Relaxed structures from a DFT study of Mn on Ge's site at the Lomer edge dislocation in Ge (Fd-3m)

They can include metastable forms and reference structures, such as a clean host or a free molecule. Learned potentials proposed many of the starting structures, and made any amorphous part.

The defect in the dipole's cell (Ge559Mn, net moment 3 μB), relaxed in r2SCAN:
560
Lattice="19.962 -20.1924 -2.0262 19.9653 20.1924 1.9898 0 0 16.0607" pbc="T T T"
Ge 20.042 -18.036 -0.018
Ge 22.147 -16.591 -0.021
Ge 18.164 -16.55 -0.017
Ge 20.482 -12.272 -0.02
Ge 24.496 -12.272 -0.024
Ge 16.581 -12.211 -0.014
Ge 12.653 -12.081 -0.009
Ge 10.643 -10.757 -0.007
Ge 14.659 -10.763 -0.013
Ge 18.554 -10.793 -0.016
Ge 22.493 -10.822 -0.023
Ge 26.566 -10.849 -0.026
Ge 8.646 -6.772 -0.011
Ge 12.641 -6.771 -0.014
Ge 16.515 -6.61 -0.019
Ge 20.391 -6.491 -0.021
Ge 24.425 -6.45 -0.026
Ge 28.557 -6.305 -0.028
Ge 32.659 -6.306 -0.031
Ge 10.643 -5.474 -0.011
Ge 6.783 -5.264 -0.009
Ge 14.505 -5.264 -0.013
Ge 18.351 -5.058 -0.02
Ge 22.332 -5.033 -0.022
Ge 26.398 -4.954 -0.027
Ge 34.816 -4.954 -0.034
Ge 30.608 -4.771 -0.031
Ge 9.398 -1.309 -0.01
Ge 11.89 -1.309 -0.011
Ge 5.632 -0.82 -0.005
Ge 15.654 -0.819 -0.017
Ge 1.599 -0.744 -0.004
Ge 19.688 -0.744 -0.019
Ge 23.73 -0.689 -0.024
Ge 37.486 -0.688 -0.038
Ge 27.829 -0.539 -0.022
Ge 33.388 -0.539 -0.027
Ge 19.682 -19.445 1.99
Ge 22.33 -15.157 1.987
Ge 18.35 -15.132 1.99
Ge 20.389 -13.699 1.988
Ge 24.421 -13.738 1.983
Ge 16.514 -13.58 1.994
Ge 10.644 -9.42 1.999
Ge 14.661 -9.418 1.992
Ge 18.556 -9.398 1.991
Ge 22.496 -9.369 1.984
Ge 26.568 -9.344 1.981
Ge 30.608 -9.335 1.978
Ge 8.63 -8.098 1.999
Ge 12.656 -8.098 1.996
Ge 16.586 -7.975 1.992
Ge 20.485 -7.919 1.988
Ge 24.498 -7.92 1.981
Ge 28.581 -7.827 1.979
Ge 10.644 -4.172 1.996
Ge 6.869 -3.902 1.998
Ge 14.42 -3.902 1.994
Ge 18.17 -3.64 1.988
Ge 22.154 -3.598 1.984
Ge 26.268 -3.492 1.98
Ge 34.949 -3.493 1.974
Ge 30.609 -3.238 1.979
Ge 8.872 -2.597 1.997
Ge 12.416 -2.599 1.996
Ge 5.191 -2.218 2.002
Ge 16.097 -2.216 1.991
Ge 20.047 -2.154 1.988
Ge 24.07 -2.108 1.985
Ge 37.145 -2.108 1.97
Ge 28.24 -1.968 1.981
Ge 32.976 -1.968 1.976
Ge 8.272 1.972 2.001
Ge 13.016 1.972 1.994
Ge 4.101 2.113 2.005
Ge 17.188 2.114 1.99
Ge 21.21 2.156 1.988
Ge 25.161 2.221 1.988
Ge 36.056 2.223 1.977
Ge 28.836 2.601 2.004
Ge 32.38 2.599 2.005
Ge 10.643 3.24 1.998
Ge 6.3 3.496 2.001
Ge 14.988 3.496 1.994
Ge 19.103 3.602 1.99
Ge 23.086 3.642 1.988
Ge 26.836 3.909 1.983
Ge 34.378 3.908 1.979
Ge 8.618 7.827 1.999
Ge 12.672 7.827 1.996
Ge 16.757 7.92 1.992
Ge 20.771 7.92 1.987
Ge 24.672 7.982 1.983
Ge 28.603 8.106 1.98
Ge 10.645 9.335 1.997
Ge 14.685 9.343 1.994
Ge 18.758 9.369 1.99
Ge 22.698 9.401 1.984
Ge 26.596 9.426 1.981
Ge 24.739 13.583 1.978
Ge 16.829 13.742 1.992
Ge 20.861 13.702 1.988
Ge 22.9 15.134 1.984
Ge 18.919 15.16 1.989
Ge 30.608 4.169 2.109
Ge 20.044 -18.036 3.997
Ge 22.149 -16.591 3.994
Ge 18.167 -16.55 3.997
Ge 20.486 -12.27 3.996
Ge 24.497 -12.271 3.991
Ge 16.584 -12.208 4.001
Ge 12.665 -12.07 4.004
Ge 10.643 -10.758 4.005
Ge 14.667 -10.752 4.002
Ge 18.557 -10.791 3.999
Ge 22.496 -10.82 3.992
Ge 26.567 -10.848 3.989
Ge 8.645 -6.768 4.007
Ge 12.642 -6.767 4.003
Ge 16.517 -6.606 4.002
Ge 20.392 -6.491 3.995
Ge 24.423 -6.453 3.989
Ge 28.556 -6.309 3.987
Ge 32.66 -6.31 3.985
Ge 10.643 -5.472 4.005
Ge 6.781 -5.261 4.006
Ge 14.506 -5.261 4.003
Ge 18.353 -5.055 3.998
Ge 22.332 -5.033 3.993
Ge 26.397 -4.959 3.987
Ge 34.818 -4.96 3.981
Ge 30.607 -4.778 3.985
Ge 9.398 -1.31 4.005
Ge 11.89 -1.311 4.005
Ge 5.635 -0.822 4.011
Ge 15.652 -0.82 3.999
Ge 1.604 -0.747 4.013
Ge 19.684 -0.748 3.997
Ge 23.725 -0.694 3.995
Ge 37.492 -0.693 3.98
Ge 27.824 -0.566 3.995
Ge 33.394 -0.565 3.989
Ge 7.863 0.555 4.009
Ge 13.424 0.556 4.002
Ge 3.759 0.694 4.012
Ge 17.528 0.696 3.998
Ge 21.568 0.747 3.995
Ge 25.601 0.821 3.994
Ge 35.616 0.822 3.983
Ge 29.359 1.295 3.996
Ge 31.856 1.294 3.997
Ge 10.645 4.776 4.005
Ge 6.433 4.958 4.008
Ge 14.856 4.958 4.002
Ge 18.922 5.036 3.997
Ge 22.902 5.06 3.994
Ge 26.748 5.27 3.99
Ge 34.468 5.269 3.987
Ge 8.592 6.308 4.006
Ge 12.696 6.308 4.004
Ge 16.829 6.454 4
Ge 20.862 6.494 3.997
Ge 24.736 6.613 3.991
Ge 28.605 6.786 3.994
Ge 32.612 6.787 3.992
Ge 14.686 10.848 4.001
Ge 18.757 10.822 3.998
Ge 22.696 10.796 3.992
Ge 26.592 10.771 3.987
Ge 24.667 12.217 3.988
Ge 16.754 12.272 3.999
Ge 20.766 12.274 3.995
Ge 12.671 12.365 4.002
Ge 19.099 16.595 3.996
Ge 23.083 16.553 3.992
Ge 21.204 18.039 3.993
Ge 30.609 5.504 4.051
Ge 19.682 -19.444 6.004
Ge 22.33 -15.157 6.002
Ge 18.35 -15.132 6.005
Ge 20.389 -13.698 6.003
Ge 24.421 -13.738 5.999
Ge 16.513 -13.58 6.008
Ge 10.644 -9.42 6.011
Ge 14.66 -9.419 6.013
Ge 18.556 -9.397 6.008
Ge 22.496 -9.369 6.001
Ge 26.567 -9.344 5.997
Ge 30.607 -9.336 5.994
Ge 8.629 -8.098 6.014
Ge 12.656 -8.097 6.011
Ge 16.586 -7.976 6.011
Ge 20.485 -7.917 6.004
Ge 24.498 -7.919 5.999
Ge 28.581 -7.828 5.996
Ge 10.644 -4.172 6.014
Ge 6.87 -3.902 6.016
Ge 14.419 -3.902 6.012
Ge 18.169 -3.641 6.007
Ge 22.152 -3.601 6.002
Ge 26.263 -3.502 5.997
Ge 34.954 -3.502 5.992
Ge 30.609 -3.247 5.994
Ge 8.872 -2.597 6.013
Ge 12.416 -2.599 6.013
Ge 5.191 -2.218 6.019
Ge 16.096 -2.217 6.008
Ge 20.046 -2.155 6.006
Ge 24.067 -2.113 6.002
Ge 37.148 -2.112 5.987
Ge 28.234 -1.984 5.997
Ge 32.981 -1.984 5.992
Ge 8.273 1.972 6.016
Ge 13.016 1.972 6.009
Ge 4.103 2.113 6.02
Ge 17.186 2.113 6.006
Ge 21.207 2.156 6.002
Ge 25.158 2.22 6
Ge 36.059 2.221 5.989
Ge 28.832 2.596 5.994
Ge 32.382 2.594 5.995
Ge 10.643 3.24 6.013
Ge 6.301 3.496 6.016
Ge 14.986 3.496 6.01
Ge 19.101 3.602 6.005
Ge 23.084 3.642 6.002
Ge 26.833 3.907 5.996
Ge 34.38 3.906 5.993
Ge 30.608 4.163 5.995
Ge 8.619 7.827 6.014
Ge 12.671 7.827 6.011
Ge 16.755 7.921 6.008
Ge 20.767 7.922 6.003
Ge 24.667 7.985 5.998
Ge 28.587 8.122 5.996
Ge 10.645 9.335 6.013
Ge 14.684 9.344 6.01
Ge 18.755 9.371 6.007
Ge 22.694 9.403 6
Ge 26.584 9.439 5.998
Ge 24.737 13.587 5.997
Ge 16.83 13.739 6.007
Ge 20.861 13.702 6.003
Ge 22.899 15.136 6
Ge 18.919 15.16 6.004
Ge 30.609 5.504 7.939
Ge 20.042 -18.035 8.011
Ge 22.147 -16.591 8.009
Ge 18.164 -16.55 8.011
Ge 20.482 -12.272 8.012
Ge 24.495 -12.272 8.007
Ge 16.58 -12.211 8.016
Ge 12.65 -12.085 8.02
Ge 10.643 -10.757 8.017
Ge 14.656 -10.765 8.018
Ge 18.553 -10.793 8.015
Ge 22.493 -10.822 8.009
Ge 26.565 -10.849 8.005
Ge 8.646 -6.772 8.025
Ge 12.641 -6.771 8.021
Ge 16.515 -6.61 8.022
Ge 20.391 -6.491 8.012
Ge 24.423 -6.453 8.008
Ge 28.556 -6.309 8.004
Ge 32.66 -6.309 8.001
Ge 10.642 -5.474 8.022
Ge 6.783 -5.263 8.024
Ge 14.505 -5.264 8.02
Ge 18.351 -5.058 8.016
Ge 22.332 -5.033 8.011
Ge 26.396 -4.959 8.007
Ge 34.818 -4.958 8.002
Ge 30.608 -4.778 8.004
Ge 9.398 -1.309 8.021
Ge 11.89 -1.31 8.02
Ge 5.634 -0.821 8.027
Ge 15.652 -0.82 8.015
Ge 1.603 -0.746 8.028
Ge 19.685 -0.746 8.013
Ge 23.725 -0.694 8.008
Ge 37.492 -0.693 7.994
Ge 27.824 -0.566 8
Ge 33.393 -0.564 7.994
Ge 7.863 0.556 8.024
Ge 13.424 0.557 8.017
Ge 3.759 0.695 8.028
Ge 17.528 0.696 8.013
Ge 21.569 0.748 8.01
Ge 25.601 0.821 8.006
Ge 35.616 0.823 7.995
Ge 29.358 1.294 7.992
Ge 31.856 1.294 7.993
Ge 10.645 4.776 8.021
Ge 6.433 4.959 8.024
Ge 14.856 4.958 8.017
Ge 18.922 5.036 8.013
Ge 22.902 5.06 8.009
Ge 26.748 5.27 8.003
Ge 34.468 5.269 7.999
Ge 8.591 6.308 8.022
Ge 12.696 6.308 8.019
Ge 16.829 6.454 8.016
Ge 20.862 6.494 8.011
Ge 24.736 6.613 8.005
Ge 28.605 6.786 7.998
Ge 32.611 6.787 7.996
Ge 14.686 10.848 8.018
Ge 18.757 10.823 8.015
Ge 22.696 10.797 8.009
Ge 26.59 10.774 8.007
Ge 24.666 12.219 8.007
Ge 16.754 12.273 8.017
Ge 20.765 12.275 8.011
Ge 12.671 12.365 8.019
Ge 19.102 16.592 8.014
Ge 23.084 16.551 8.011
Ge 21.207 18.037 8.011
Ge 30.607 4.169 9.881
Ge 19.675 -19.443 10.019
Ge 22.324 -15.158 10.018
Ge 18.341 -15.133 10.02
Ge 20.383 -13.701 10.019
Ge 24.417 -13.739 10.015
Ge 16.505 -13.583 10.023
Ge 10.644 -9.43 10.03
Ge 14.652 -9.435 10.032
Ge 18.554 -9.399 10.023
Ge 22.495 -9.369 10.017
Ge 26.567 -9.344 10.013
Ge 30.608 -9.335 10.01
Ge 8.632 -8.105 10.031
Ge 12.654 -8.104 10.027
Ge 16.578 -7.986 10.028
Ge 20.483 -7.92 10.02
Ge 24.497 -7.92 10.016
Ge 28.581 -7.827 10.012
Ge 10.644 -4.172 10.029
Ge 6.87 -3.902 10.031
Ge 14.419 -3.902 10.027
Ge 18.171 -3.639 10.022
Ge 22.154 -3.598 10.018
Ge 26.268 -3.493 10.014
Ge 34.949 -3.492 10.009
Ge 30.609 -3.238 10.009
Ge 8.872 -2.596 10.028
Ge 12.416 -2.598 10.028
Ge 5.191 -2.218 10.034
Ge 16.097 -2.217 10.023
Ge 20.048 -2.153 10.021
Ge 24.07 -2.108 10.018
Ge 37.145 -2.107 10.004
Ge 28.239 -1.97 10.012
Ge 32.976 -1.966 10.008
Ge 8.272 1.972 10.031
Ge 13.017 1.972 10.025
Ge 4.101 2.113 10.035
Ge 17.188 2.114 10.021
Ge 21.21 2.157 10.017
Ge 25.161 2.221 10.012
Ge 36.055 2.223 10.002
Ge 28.835 2.601 9.983
Ge 32.379 2.599 9.986
Ge 10.643 3.24 10.028
Ge 6.3 3.496 10.031
Ge 14.988 3.496 10.025
Ge 19.103 3.602 10.021
Ge 23.086 3.643 10.017
Ge 26.835 3.909 10.01
Ge 34.378 3.908 10.007
Ge 8.618 7.827 10.03
Ge 12.672 7.827 10.027
Ge 16.756 7.92 10.024
Ge 20.77 7.921 10.019
Ge 24.67 7.982 10.014
Ge 28.6 8.11 10.009
Ge 10.644 9.335 10.029
Ge 14.685 9.344 10.026
Ge 18.758 9.37 10.023
Ge 22.698 9.401 10.016
Ge 26.593 9.428 10.012
Ge 24.738 13.583 10.019
Ge 16.831 13.74 10.026
Ge 20.861 13.702 10.021
Ge 22.9 15.134 10.02
Ge 18.92 15.16 10.022
Ge 30.604 5.367 11.892
Ge 20.009 -18.031 12.027
Ge 22.128 -16.592 12.024
Ge 18.12 -16.547 12.028
Ge 20.48 -12.272 12.027
Ge 24.495 -12.272 12.022
Ge 16.578 -12.215 12.031
Ge 12.631 -12.127 12.034
Ge 14.636 -10.792 12.032
Ge 18.55 -10.795 12.03
Ge 22.492 -10.822 12.023
Ge 26.565 -10.848 12.02
Ge 8.647 -6.773 12.037
Ge 12.641 -6.772 12.034
Ge 16.515 -6.61 12.032
Ge 20.391 -6.491 12.026
Ge 24.425 -6.451 12.023
Ge 28.557 -6.305 12.019
Ge 32.659 -6.305 12.016
Ge 10.643 -5.474 12.036
Ge 6.783 -5.264 12.037
Ge 14.504 -5.264 12.034
Ge 18.351 -5.058 12.029
Ge 22.332 -5.033 12.025
Ge 26.398 -4.954 12.022
Ge 34.816 -4.954 12.016
Ge 30.607 -4.771 12.019
Ge 9.398 -1.308 12.036
Ge 11.891 -1.309 12.035
Ge 5.633 -0.82 12.042
Ge 15.655 -0.819 12.03
Ge 1.6 -0.743 12.044
Ge 19.689 -0.744 12.029
Ge 23.73 -0.689 12.027
Ge 37.487 -0.687 12.012
Ge 27.829 -0.542 12.015
Ge 33.388 -0.537 12.012
Ge 7.862 0.556 12.039
Ge 13.425 0.557 12.032
Ge 3.756 0.695 12.043
Ge 17.532 0.696 12.028
Ge 21.575 0.749 12.025
Ge 25.609 0.825 12.02
Ge 35.608 0.828 12.01
Ge 29.368 1.324 11.995
Ge 31.846 1.328 12.001
Ge 10.645 4.777 12.035
Ge 6.43 4.958 12.039
Ge 14.858 4.958 12.033
Ge 18.927 5.036 12.029
Ge 22.909 5.059 12.025
Ge 26.761 5.276 12.016
Ge 34.453 5.275 12.012
Ge 8.59 6.308 12.037
Ge 12.697 6.308 12.035
Ge 16.832 6.453 12.032
Ge 20.868 6.492 12.028
Ge 24.744 6.61 12.02
Ge 28.651 6.75 12.001
Ge 32.561 6.746 12.002
Ge 14.686 10.849 12.034
Ge 18.758 10.823 12.031
Ge 22.698 10.795 12.024
Ge 26.6 10.756 12.028
Ge 24.675 12.207 12.025
Ge 16.755 12.272 12.033
Ge 20.768 12.273 12.027
Ge 12.671 12.366 12.036
Ge 19.099 16.596 12.03
Ge 23.083 16.554 12.027
Ge 21.204 18.04 12.027
Ge 19.675 -19.443 14.035
Ge 22.325 -15.158 14.032
Ge 18.343 -15.133 14.036
Ge 20.384 -13.701 14.033
Ge 24.418 -13.74 14.029
Ge 16.507 -13.583 14.04
Ge 10.644 -9.43 14.041
Ge 14.653 -9.435 14.033
Ge 18.554 -9.399 14.037
Ge 22.495 -9.369 14.03
Ge 26.567 -9.343 14.027
Ge 30.608 -9.334 14.025
Ge 8.632 -8.105 14.043
Ge 12.654 -8.104 14.04
Ge 16.578 -7.986 14.035
Ge 20.483 -7.92 14.034
Ge 24.497 -7.92 14.029
Ge 28.581 -7.826 14.026
Ge 10.644 -4.172 14.042
Ge 6.87 -3.902 14.044
Ge 14.419 -3.902 14.041
Ge 18.171 -3.639 14.034
Ge 22.154 -3.598 14.032
Ge 26.271 -3.486 14.028
Ge 34.945 -3.486 14.022
Ge 30.609 -3.229 14.025
Ge 8.872 -2.596 14.043
Ge 12.416 -2.598 14.043
Ge 5.191 -2.218 14.048
Ge 16.097 -2.217 14.037
Ge 20.048 -2.154 14.035
Ge 24.07 -2.109 14.032
Ge 37.145 -2.108 14.017
Ge 28.239 -1.954 14.028
Ge 32.976 -1.954 14.022
Ge 8.269 1.972 14.046
Ge 13.02 1.972 14.04
Ge 17.201 2.115 14.036
Ge 21.242 2.16 14.033
Ge 25.232 2.232 14.029
Ge 35.984 2.234 14.02
Ge 28.971 2.631 14.021
Ge 32.239 2.638 14.029
Ge 10.643 3.241 14.043
Ge 6.293 3.496 14.046
Ge 14.994 3.496 14.04
Ge 19.122 3.601 14.035
Ge 23.131 3.644 14.033
Ge 26.929 3.923 14.026
Ge 34.285 3.924 14.024
Mn 30.6 4.375 14.026
Ge 8.618 7.827 14.045
Ge 12.672 7.827 14.042
Ge 16.757 7.92 14.039
Ge 20.773 7.92 14.034
Ge 24.674 7.978 14.029
Ge 28.622 8.064 14.026
Ge 10.645 9.335 14.044
Ge 14.686 9.344 14.041
Ge 18.759 9.369 14.038
Ge 22.702 9.399 14.031
Ge 26.616 9.399 14.028
Ge 30.608 9.422 14.025
Ge 24.739 13.583 14.029
Ge 16.829 13.742 14.04
Ge 20.861 13.702 14.035
Ge 22.901 15.134 14.032
Ge 18.92 15.16 14.036
Ge 4.089 2.114 14.05
Ge 13.425 0.557 16.047
Ge 17.531 0.696 16.043
Ge 21.574 0.749 16.041
Ge 25.609 0.826 16.04
Ge 35.608 0.827 16.029
Ge 14.859 4.958 16.047
Ge 18.928 5.035 16.042
Ge 22.912 5.058 16.039
Ge 26.764 5.275 16.038
Ge 34.455 5.276 16.034
Ge 12.698 6.307 16.049
Ge 16.833 6.452 16.045
Ge 20.869 6.491 16.041
Ge 24.746 6.609 16.037
Ge 28.657 6.744 16.048
Ge 32.567 6.752 16.05
Ge 14.686 10.849 16.048
Ge 18.758 10.823 16.045
Ge 22.698 10.795 16.037
Ge 26.6 10.756 16.029
Ge 24.675 12.207 16.033
Ge 16.755 12.273 16.046
Ge 20.768 12.273 16.041
Ge 12.671 12.366 16.049
Ge 19.099 16.595 16.044
Ge 23.083 16.553 16.039
Ge 21.204 18.038 16.04
Ge 7.862 0.556 16.054
Ge 3.755 0.695 16.058
Ge 29.369 1.327 16.051
Ge 31.847 1.325 16.053
Ge 10.645 4.776 16.051
Ge 6.431 4.958 16.054
Ge 8.591 6.308 16.052
Ge 30.618 5.368 16.16
